Computed values

Within PBE, monoclinic YScGaAl$_3$N$_6$ in C2 is found to have a volume of 10.3 Å³ per atom.